{"formula": "Ba2CuTeO6", "sg": "C2/m", "xc": "PBE0-1/3", "remark": "doubtful", "calculated largest energy gap near the Fermi level [eV]": 4.885}
{"formula": "TiNb2N3 (titanium niobium nitride)", "sg": "P-6m2", "xc": "SevenNet-0 (machine-learned potential)", "formation energy from the elements [eV atom⁻¹]": -1.2}
{"formula": "La2Pt3GaSi4", "sg": "C222", "case": "Ba substituting for La, 1 in 6", "xc": "HSE06", "average DOS within approximately ±0.4 eV of the Fermi level [states/eV per atom]": 0.277}
{"formula": "PtNi5GeSi5", "sg": "Pm", "case": "neutral Pt-on-Ni antisite (next to 1 Ge and 5 Si), 24-atom cell, from the pure elements", "xc": "PBEsol", "formation enthalpy [eV]": -0.1}
{"formula": "Rh5PtNi2", "sg": "I4/mmm", "case": "neutral Ni vacancy, 32-atom cell, from the pure elements", "xc": "PET-OMat-S (machine-learned potential)", "formation enthalpy [eV]": 1.5}
{"formula": "Pd2Ge", "sg": "I4/mmm", "case": "(101) surface, 13.3 Å film", "xc": "PBEsol", "calculated band-gap energy [eV]": 0.0}
{"formula": "rock salt YP", "sg": "Fm-3m", "case": "substitutional Te impurity at the P site, 1 in 16", "xc": "r²SCAN", "average DOS within approximately ±0.4 eV of the Fermi level [states/eV per atom]": 0.112}
{"formula": "VMoRu intermetallic", "sg": "P4/nmm", "case": "substitutional Fe impurity at the vanadium site, 1 in 8", "xc": "r²SCAN", "a-axis length [Å]": 3.034, "lattice parameter c [Å]": 9.237, "average bond length at the dopant site (8 nearest neighbors) [Å]": 2.647, "relative variation of the volume per atom [%]": -0.275}
{"formula": "Ti3Ru intermetallic", "sg": "Cmcm", "case": "substitutional Ni impurity at the Ru site, 1 in 8", "xc": "r²SCAN+rVV10", "average DOS within approximately ±0.4 eV of the Fermi level [states/eV per atom]": 0.922}
{"formula": "Ti4FeRh", "sg": "P4/mmm", "case": "(110) surface, 4.2 Å film", "xc": "r²SCAN+rVV10", "calculated band-gap energy [eV]": 0.0}
{"formula": "Ti4AlSnC2 (titanium aluminum tin carbide)", "sg": "P-6m2", "case": "(11-20) surface, 4.6 Å film", "xc": "r²SCAN", "surface formation energy [J m-2]": 2.3}
{"formula": "Sr2O5I", "sg": "C2", "xc": "MACE-MPA-0 (machine-learned potential)", "formation energy from the elements [eV atom⁻¹]": -1.9}
{"formula": "CsTl2NbSe4", "sg": "I-42m", "xc": "PBEsol", "average volume per atom [Å³/atom]": 33}
{"formula": "MnCo2Al intermetallic", "sg": "Fm-3m", "case": "substitutional Pt impurity at the Co site, 1 in 16", "xc": "PBEsol", "a-axis length [Å]": 5.661, "average bond length at the dopant site (8 nearest neighbors) [Å]": 2.525, "relative variation of the volume per atom [%]": 1.956}
{"formula": "VOF", "sg": "Pnma", "xc": "r²SCAN", "average volume per atom [Å³/atom]": 10}
{"formula": "MoPd9Ag2 intermetallic", "sg": "P4/mmm", "xc": "BEEF-vdW", "average DOS within approximately ±0.4 eV of the Fermi level [states/eV per atom]": 0.988}
{"formula": "HfZr3MoC5 (hafnium zirconium molybdenum carbide)", "sg": "R3m", "case": "substitutional B impurity at the C site (site 3 of 5), 1 in 15", "xc": "BEEF-vdW", "remark": "doubtful: it includes the strain energy of another functional's geometry", "energy of substitution [eV]": 1.1}
{"formula": "SnGeSe2", "sg": "P21/m", "case": "sheet, 1 layer", "xc": "HISS", "calculated band-gap energy [eV]": 1.8}
{"formula": "Ti5Ge2Bi", "sg": "Fmmm", "case": "substitutional Zn impurity at the Ge site, 1 in 8", "xc": "r²SCAN", "a-axis length [Å]": 9.589, "unit-cell edge length b [Å]": 9.598, "lattice parameter c [Å]": 12.05, "average bond length at the dopant site (9 nearest neighbors) [Å]": 2.668, "relative variation of the volume per atom [%]": -0.031}
{"formula": "CaPd6As4 (calcium palladium arsenide)", "sg": "P-6m2", "case": "substitutional P impurity at the As site (9-fold site), 1 in 12", "xc": "HSE06", "average DOS within approximately ±0.4 eV of the Fermi level [states/eV per atom]": 0.396}
{"formula": "AgCu3Zn4", "sg": "P4/mmm", "case": "Cd substituting for Cu (site 3 of 3), 1 in 12", "xc": "r²SCAN", "average DOS within approximately ±0.4 eV of the Fermi level [states/eV per atom]": 0.241}
{"formula": "MoO3", "sg": "Pnna", "case": "N substituting for O (next to 2 Mo), 1 in 24", "xc": "HSE06", "energy of substitution [eV]": 4.9}
{"formula": "Fe2As2TeSe", "sg": "P-1", "xc": "PET-OMat-S (machine-learned potential)", "transverse acoustic velocity v_T in polycrystalline form [km/s]": 3.310, "Debye temperature (elastic) [K]": 423.9}
{"formula": "Sc4TiAs5", "sg": "I4/m", "case": "(100) surface, 8.4 Å film", "xc": "HSE06", "vacuum work function [eV]": 3.9}
{"formula": "Hf4VGa3 intermetallic", "sg": "I4/mcm", "xc": "PBEsol", "bulk modulus B_0 [GPa]": 135}
{"formula": "Ba2SrFe2PbO9", "sg": "P-3m1", "xc": "SevenNet-l3i5 (machine-learned potential)", "remark": "doubtful: the cell and its end members may not have kept one structure", "energy relative to the composition-weighted average of Ba3Fe2PbO9 and Sr3Fe2PbO9 in their P-3m1 forms [meV/atom]": -2.567}
{"formula": "Fr2SnI4 (francium tin iodide)", "sg": "I4/mmm", "case": "(100) surface, 12.3 Å film", "xc": "HISS", "calculated E_g (direct) [eV]": 2.116}
{"formula": "Ir2CoPt", "sg": "P4mm", "case": "(110) surface, 7.6 Å film", "xc": "vdW-DF-C09", "average DOS within approximately ±0.2 eV of the Fermi level [states/eV per atom]": 1.538, "spin polarisation in the vicinity of the Fermi level [%]": -12.59, "maximum spin magnetic moment on a single atom [μB]": 1.605}
{"formula": "Ge3Si2C", "sg": "P3m1", "xc": "PBEsol", "bulk modulus B_0 [GPa]": 92}
{"formula": "BaCoGa6 intermetallic", "sg": "P4/mmm", "xc": "SOGGA", "average DOS within approximately ±0.4 eV of the Fermi level [states/eV per atom]": 0.522}
{"formula": "ordered Cd0.5Zn0.5S", "sg": "Cm", "case": "(010) surface, 7.9 Å film", "xc": "HSE06", "surface formation energy [J m-2]": 0.4}
{"formula": "rock-salt ScS", "sg": "Fm-3m", "case": "Co substituting for Sc, 1 in 16", "xc": "r²SCAN", "average DOS within approximately ±0.4 eV of the Fermi level [states/eV per atom]": 0.500}